{"formula": "monoclinic O7P2Te", "sg": "P21", "xc": "DFT-HSE06", "calculated lowest direct bandgap [eV]": 5.42}
{"formula": "hexagonal Al2Ba2I", "sg": "P63/mmc", "xc": "r2SCAN+rVV10", "ρ [g/cc]": 4.20, "decomposition energy ΔEd (compound minus competing phases) [meV/atom]": -62, "cohesive energy (E_coh) [eV per atom]": 3.58, "D(EF) [per eV per atom]": 0.46}
{"formula": "rhombohedral As2Na4Sr", "sg": "R-3m", "xc": "r2SCAN+rVV10", "total (electronic + ionic) dielectric constant": 17.4}
{"formula": "tetragonal Ba2CdO7Si2", "sg": "P-421m", "xc": "DFT-r2SCAN", "maximum eigenvalue of the hole effective-mass tensor [m_0]": 4.32, "energy separation to the next band at the valence band maximum [eV]": 0.24, "smallest splitting between the lowest and next conduction bands near the conduction band minimum [eV]": 1.56, "minimum splitting between the top two valence bands near the VBM [eV]": 0.04, "energy of the lowest opposite-spin conduction state above the conduction band minimum [eV]": 0.00, "splitting between the spin-up and spin-down valence band maxima [eV]": 0.00}
{"formula": "SbO2(OH)", "sg": "Cc", "xc": "DFT-HSE06", "calculated E_gap [eV]": 3.22}
{"formula": "YZrNbN3", "sg": "P3m1", "case": "wavelength: 633, thickness: 10", "xc": "DFT-PBEsol", "CIE 1976 a,b chroma": 22, "solar absorptivity of a planar surface [%]": 32, "daylight transmission through a film of thickness 10 nm [%]": 46, "width of the photon-energy interval showing hyperbolic behaviour [eV]": 0.18}
{"formula": "ε-dititanium nitride", "xc": "DFT-r2SCAN", "total magnetic moment per atom [μB per atom]": 0.00}
{"formula": "cubic Ge6Na5Pt6", "sg": "Im-3m", "xc": "DFT-r2SCAN", "heat of formation [eV per atom]": -0.44}
{"formula": "NaRuHgAs", "sg": "P4/nmm", "xc": "DFT-PBEsol", "total magnetic moment per atom [μB per atom]": 0.00}
{"formula": "PtRhSeBr5", "sg": "P-1", "xc": "r2SCAN+rVV10", "maximum eigenvalue of the hole effective-mass tensor [m_0]": 8.08, "energy separation to the next band at the valence band maximum [eV]": 0.31, "smallest splitting between the lowest and next conduction bands near the conduction band minimum [eV]": 0.03, "minimum splitting between the top two valence bands near the VBM [eV]": 0.11, "conduction-band effective mass in the lightest intralayer direction [m_0]": 0.56, "intralayer anisotropy factor of me* (largest/smallest)": 4.1}
{"formula": "Zr3Ga2", "sg": "P4/mbm", "xc": "DFT-r2SCAN", "total magnetic moment per atom [μB per atom]": 0.00}
{"formula": "NiAs-type cobalt monoantimonide", "experiment": "formation enthalpy = -41.8 kJ/mol (γ)", "xc": "r2SCAN+rVV10", "heat of formation [eV per atom]": -0.04}